| compound | case | theory | remark | +2/+1 trap level above the valence band edge of amorphous Hf0.5Zr0.5O2 [eV] |
|---|---|---|---|---|
| near-interfacial V_O in an amorphous Hf0.5Zr0.5O2/SiO2 bilayer, both layers amorphous | 5.6 Å from interface 1 in a-Hf0.5Zr0.5O2, coordinated by 3 Zr | r2SCAN meta-GGA | one site in one model; the glass itself may hold the carrier; not converged with the cell's size; a lower structure may be missing; the same calculation in HSE06 missed its lab check | 3.31 |